Relaxed structures from a DFT study of the reaction O-H* + AlMe3 → O-AlMe2* + CH4 (first ligand exchange) on hydroxylated bixbyite Y2O3(111), with 3.1 bridging OH per nm²

They can include metastable forms and reference structures, such as a clean host or a free molecule. Learned potentials proposed many of the starting structures, and made any amorphous part.

A slab (AlC2H17O78Y48), relaxed in r2SCAN+rVV10 with the first 49 atoms held:
146
Lattice="14.9658 0 0 -7.4829 12.9608 0 0 0 27.5" pbc="T T F"
H -1.825 3.313 6.002
H 5.525 9.718 6.001
H -3.696 12.884 6
H 0.259 6.599 6.153
H -1.896 9.438 6.152
H 1.63 9.884 6.155
O -1.912 3.443 6.949
O 5.454 9.577 6.948
O -3.539 12.894 6.947
O 0.044 6.606 7.089
O -1.782 9.615 7.089
O 1.737 9.692 7.09
O 3.625 6.319 7.573
O -3.821 6.657 7.573
O 0.195 12.936 7.573
O 10.947 0.073 7.771
O 9.253 3.141 7.771
O 2.074 3.438 7.77
O 5.58 3.372 7.772
O 7.615 6.438 7.772
O 9.425 9.44 7.77
Y -1.958 5.545 8.085
Y 3.656 8.487 8.086
Y -1.699 11.879 8.085
Y 3.739 2.058 8.239
Y 7.326 2.067 8.162
Y 11.31 2.204 8.24
Y 9.509 5.306 8.162
Y 5.612 5.577 8.162
Y 7.398 8.688 8.24
Y 1.765 5.472 8.426
Y -0.001 8.637 8.361
Y -3.624 8.691 8.426
Y 1.857 11.748 8.427
Y 0.221 2.395 8.503
Y -5.519 11.567 8.505
Y 5.295 11.95 8.504
O 1.839 0.818 8.775
O 13.335 1.179 8.775
O 7.274 10.954 8.776
O 5.481 0.798 9.087
O 11.531 4.343 9.086
O -0.263 4.528 9.118
O 5.435 7.81 9.087
O 3.69 10.464 9.118
O -3.429 10.92 9.118
O -1.657 7.545 9.301
O 1.773 7.75 9.302
O -0.12 10.617 9.302
O 7.58 2.325 10.314
O 5.715 5.24 10.311
O 9.172 5.415 10.325
O 11.029 1.93 10.484
O 3.643 2.442 10.48
O 7.786 8.563 10.471
O 2.04 5.153 10.643
O 1.985 12.16 10.638
O 0.223 2.142 10.735
O -4.044 8.601 10.656
O -5.721 11.683 10.719
O 5.506 12.087 10.73
Y 2.1 0.938 11.124
Y 13.097 1.332 11.132
Y 7.27 10.658 11.081
Y 5.622 1.347 11.188
Y 10.996 4.194 11.195
Y 5.83 7.408 11.176
Y 0.004 4.311 11.326
Y -3.732 10.793 11.321
Y 3.722 10.819 11.3
Y 7.488 4.327 11.381
Y 9.136 1.222 11.498
Y 3.97 4.436 11.485
Y 1.869 7.291 11.534
Y 9.33 7.308 11.528
Y -2.106 7.681 11.542
Y 0.223 10.939 11.539
O -0.23 6.474 11.912
O 1.98 9.525 11.909
O 5.474 9.468 11.908
O -1.741 9.896 11.909
O 4.04 0.016 11.993
O 12.925 3.457 12.026
O 7.199 0.069 12.199
O 11.287 6.205 12.222
O 3.935 6.692 12.172
O 5.79 3.235 12.396
O 9.284 3.393 12.407
O 7.371 6.351 12.449
O 1.644 1.085 13.349
O 7.694 10.902 13.281
O 13.174 0.818 13.401
O 0.267 4.106 13.532
O -4.015 10.648 13.527
O 3.802 11.143 13.53
O 9.571 0.812 13.6
O 3.434 4.279 13.581
O 9.389 7.867 13.664
O 0.21 10.642 13.847
O 1.626 7.465 13.856
O -1.838 7.789 13.851
Y 2.186 9.647 14.142
Y 5.597 9.89 14.072
Y -1.752 3.126 14.235
Y -0.208 6.219 14.154
Y -1.955 10.007 14.158
Y -3.834 12.928 14.212
Y 3.64 6.415 14.412
Y -3.734 6.584 14.443
Y 0.096 12.896 14.435
Y 7.476 12.858 14.352
Y 5.463 3.344 14.547
Y 11.312 0.136 14.617
Y 1.946 3.047 14.562
Y 9.36 3.059 14.559
Y 7.632 6.612 14.607
Y 9.255 9.793 14.613
O 4.052 8.547 14.748
O 7.363 2.192 14.913
O -2.089 5.18 14.866
O 9.337 5.286 14.939
O 5.715 5.522 14.936
O -1.923 12.14 14.874
O 3.839 1.983 15.08
O 11.351 2.301 15.12
O 7.241 8.852 15.407
O -5.583 12.055 15.483
O -0.048 2.001 15.559
O 6.183 11.459 15.645
O 1.852 5.209 15.677
O -3.825 8.741 15.681
O 2.038 11.941 15.697
H -5.605 12.068 16.444
H -0.241 1.989 16.501
H 1.778 5.33 16.628
H -3.713 8.761 16.635
H 2.006 11.774 16.644
Al 6.773 10.09 16.725
H 4.414 9.235 17.307
H -5.514 10.175 17.365
C 8.459 10.402 17.776
C 5.311 9.467 17.89
H -6.44 11.416 18.194
H 5.574 8.56 18.446
H 8.364 9.74 18.646
H 5.037 10.224 18.634

A slab (AlC2H17O78Y48), relaxed in r2SCAN+rVV10 with the first 49 atoms held:
146
Lattice="14.9658 0 0 -7.4829 12.9608 0 0 0 27.5" pbc="T T F"
H -1.825 3.313 6.002
H 5.525 9.718 6.001
H -3.696 12.884 6
H 0.259 6.599 6.153
H -1.896 9.438 6.152
H 1.63 9.884 6.155
O -1.912 3.443 6.949
O 5.454 9.578 6.948
O -3.539 12.894 6.947
O 0.044 6.606 7.089
O -1.782 9.615 7.089
O 1.737 9.692 7.09
O 3.625 6.319 7.573
O -3.821 6.657 7.573
O 0.195 12.936 7.573
O 10.947 0.073 7.771
O 9.253 3.142 7.771
O 2.074 3.438 7.77
O 5.58 3.372 7.772
O 7.615 6.438 7.772
O 9.425 9.44 7.77
Y -1.958 5.546 8.085
Y 3.656 8.487 8.086
Y -1.699 11.879 8.085
Y 3.739 2.058 8.239
Y 7.326 2.067 8.162
Y 11.31 2.204 8.24
Y 9.509 5.306 8.162
Y 5.612 5.577 8.162
Y 7.398 8.688 8.24
Y 1.765 5.472 8.426
Y -0.001 8.637 8.362
Y -3.624 8.691 8.426
Y 1.857 11.748 8.427
Y 0.221 2.395 8.503
Y -5.519 11.567 8.505
Y 5.295 11.95 8.504
O 1.839 0.818 8.775
O 13.334 1.179 8.775
O 7.274 10.954 8.776
O 5.481 0.798 9.087
O 11.531 4.343 9.086
O -0.264 4.528 9.118
O 5.435 7.81 9.087
O 3.69 10.464 9.118
O -3.429 10.92 9.118
O -1.657 7.545 9.301
O 1.773 7.75 9.302
O -0.12 10.617 9.302
O 7.566 2.312 10.313
O 5.68 5.236 10.316
O 9.167 5.388 10.307
O 11.026 1.927 10.482
O 3.641 2.457 10.491
O 7.784 8.582 10.471
O -4.048 8.605 10.629
O 1.988 12.137 10.65
O 0.238 2.156 10.736
O 2.052 5.163 10.657
O -5.736 11.677 10.722
O 5.5 12.077 10.73
Y 2.106 0.929 11.093
Y 13.093 1.344 11.122
Y 7.252 10.671 11.116
Y 5.614 1.343 11.193
Y 11.001 4.183 11.198
Y 5.867 7.433 11.169
Y 0.002 4.318 11.336
Y -3.743 10.791 11.315
Y 3.734 10.792 11.327
Y 7.481 4.316 11.361
Y 9.129 1.209 11.494
Y 3.966 4.441 11.528
Y 1.872 7.288 11.533
Y 9.345 7.291 11.484
Y -2.131 7.702 11.509
Y 0.224 10.927 11.546
O -0.228 6.522 11.879
O 1.974 9.489 11.95
O -1.755 9.911 11.897
O 4.034 0.004 11.98
O 12.952 3.475 12.023
O 5.494 9.457 12.005
O 7.183 0.055 12.191
O 11.307 6.193 12.173
O 3.966 6.733 12.162
O 5.763 3.244 12.408
O 9.268 3.388 12.39
O 7.391 6.331 12.389
O 13.154 0.848 13.331
O 1.66 1.051 13.299
O 7.618 10.981 13.343
O -4.051 10.645 13.512
O 3.764 11.141 13.521
O 9.519 0.822 13.593
O 0.319 4.205 13.565
O 9.472 7.849 13.578
O 3.401 4.382 13.698
O -1.881 7.821 13.81
O 0.19 10.627 13.852
O 1.671 7.365 13.99
Y -0.298 6.299 14.079
Y -1.99 10.016 14.148
Y 2.188 9.685 14.189
Y 5.657 9.904 14.211
Y -3.865 12.869 14.196
Y 14.947 0.029 14.316
Y -1.737 3.14 14.273
Y 3.818 6.533 14.326
Y -3.76 6.582 14.419
Y 0.078 12.898 14.426
Y 1.934 2.948 14.502
Y 9.355 3.052 14.544
Y 7.674 6.592 14.541
Y 11.32 0.152 14.572
Y 5.464 3.333 14.56
Y 9.173 9.747 14.575
O -2.087 5.215 14.832
O 7.345 2.187 14.928
O 9.396 5.267 14.914
O 5.752 5.521 14.922
O 4.042 8.626 14.871
O -1.947 12.13 14.867
O 3.859 1.934 14.992
O 11.342 2.316 15.073
O 7.284 8.684 15.088
O -0.078 1.995 15.447
O -5.689 11.981 15.536
O 5.729 11.901 15.557
O -3.888 8.733 15.68
O 2.026 11.907 15.676
H 5.856 11.759 16.5
H -5.65 12.237 16.464
H -3.751 8.751 16.631
H 1.968 11.792 16.628
O 1.572 3.652 16.69
Al 0.212 2.479 17.14
H 2.28 3.753 17.328
H -1.732 4.209 17.271
H 2.057 0.786 17.855
C -1.328 3.422 17.919
H 0.459 0.053 18.083
H 12.804 2.744 18.133
C 1.026 0.99 18.177
H -1.064 3.899 18.869
H 1.081 1.19 19.252

A slab (AlC2H17O78Y48), relaxed in r2SCAN+rVV10 with the first 49 atoms held:
146
Lattice="14.9658 0 0 -7.4829 12.9608 0 0 0 27.5" pbc="T T F"
H -1.825 3.313 6.002
H 5.525 9.718 6.001
H -3.696 12.884 6
H 0.259 6.599 6.153
H -1.896 9.438 6.152
H 1.63 9.884 6.155
O -1.912 3.443 6.949
O 5.454 9.578 6.948
O -3.539 12.894 6.947
O 0.044 6.606 7.089
O -1.782 9.615 7.089
O 1.737 9.692 7.09
O 3.625 6.319 7.573
O -3.821 6.657 7.573
O 0.195 12.936 7.573
O 10.947 0.073 7.771
O 9.253 3.142 7.771
O 2.074 3.438 7.77
O 5.58 3.372 7.772
O 7.615 6.438 7.772
O 9.425 9.44 7.77
Y -1.958 5.546 8.085
Y 3.656 8.487 8.086
Y -1.699 11.879 8.085
Y 3.739 2.058 8.239
Y 7.326 2.067 8.162
Y 11.31 2.204 8.24
Y 9.509 5.306 8.162
Y 5.612 5.577 8.162
Y 7.398 8.688 8.24
Y 1.765 5.472 8.426
Y -0.001 8.637 8.362
Y -3.624 8.691 8.426
Y 1.857 11.748 8.427
Y 0.221 2.395 8.503
Y -5.519 11.567 8.505
Y 5.295 11.95 8.504
O 1.839 0.818 8.775
O 13.334 1.179 8.775
O 7.274 10.954 8.776
O 5.481 0.798 9.087
O 11.531 4.343 9.086
O -0.264 4.528 9.118
O 5.435 7.81 9.087
O 3.69 10.464 9.118
O -3.429 10.92 9.118
O -1.657 7.545 9.301
O 1.773 7.75 9.302
O -0.12 10.617 9.302
O 7.581 2.301 10.309
O 5.708 5.247 10.305
O 9.185 5.395 10.309
O 11.037 1.918 10.489
O 3.645 2.448 10.482
O 7.776 8.588 10.487
O 2.048 5.165 10.641
O -4.033 8.584 10.625
O 0.237 2.143 10.727
O -5.741 11.682 10.727
O 5.483 12.075 10.738
O 1.957 12.152 10.652
Y 2.096 0.936 11.087
Y 13.115 1.327 11.136
Y 7.246 10.67 11.131
Y 5.614 1.359 11.185
Y 11.012 4.188 11.192
Y 5.84 7.429 11.19
Y 0.015 4.316 11.321
Y 7.497 4.329 11.349
Y -3.734 10.757 11.294
Y 3.71 10.798 11.331
Y 9.143 1.225 11.476
Y 3.975 4.46 11.483
Y 1.866 7.305 11.542
Y 9.348 7.3 11.498
Y -2.096 7.678 11.535
Y 0.167 10.948 11.569
O -0.217 6.474 11.908
O -1.754 9.888 11.931
O -3.433 12.95 11.949
O 12.949 3.454 12.016
O 5.467 9.463 12.008
O 1.9 9.552 11.956
O 11.322 6.182 12.183
O 3.934 6.725 12.183
O 7.171 0.09 12.274
O 5.805 3.248 12.376
O 9.286 3.383 12.397
O 7.388 6.325 12.387
O 1.646 1.077 13.333
O 13.255 0.839 13.388
O -4.086 10.589 13.429
O 7.6 10.972 13.367
O 0.316 4.108 13.521
O 3.739 11.141 13.535
O 9.565 0.806 13.59
O 3.455 4.316 13.58
O 9.463 7.819 13.594
O -1.822 7.776 13.838
O 1.624 7.479 13.865
O 0.063 10.74 13.997
Y -0.201 6.225 14.146
Y -3.973 12.891 14.102
Y -1.704 3.127 14.225
Y 2.133 9.673 14.182
Y -2.119 9.922 14.249
Y 5.614 9.856 14.219
Y 7.756 0.016 14.439
Y 3.653 6.447 14.432
Y -3.732 6.554 14.421
Y -7.383 12.9 14.422
Y 5.485 3.357 14.512
Y 7.654 6.589 14.541
Y 11.406 0.143 14.578
Y 1.992 3.079 14.558
Y 9.397 3.083 14.553
Y 9.179 9.746 14.601
O 3.898 1.934 14.902
O 7.385 2.174 14.93
O -2.048 5.169 14.855
O 9.396 5.255 14.932
O 5.709 5.526 14.91
O 3.964 8.604 14.877
O 11.377 2.312 15.067
O 7.264 8.674 15.08
O -5.536 11.964 15.525
O 0.013 2.05 15.573
O -3.807 8.649 15.566
O -2.747 11.694 15.598
O 5.746 11.877 15.593
O 1.928 5.189 15.7
O 2.077 12.041 15.725
H -0.119 2.06 16.525
H -3.744 8.829 16.509
H 5.84 11.655 16.524
H 1.829 5.298 16.65
H 1.991 11.898 16.671
Al -4.151 11.794 16.777
H 3.665 1.353 17.359
H -5.374 9.504 17.605
C 3.437 0.443 17.921
C -4.615 10.225 17.941
H -3.764 9.634 18.307
H 2.501 0.61 18.47
H 4.218 0.334 18.683
H -5.043 10.681 18.842
